{"compound": "the reaction HCOOH* → CHOH* + O* on Ru(0001) precovered with 5.9 CH3 per nm²", "system": "1.02 nm² cell", "method": "harmonic transition-state theory on r2SCAN+rVV10//rev-vdW-DF2", "remark": "the same calculation in rev-vdW-DF2 missed its lab check on clean surfaces' barriers; an adsorbed state may be short-lived", "log10 of the reverse reaction rate per site in s⁻¹ at unit coverages and 300 °C": 2.9}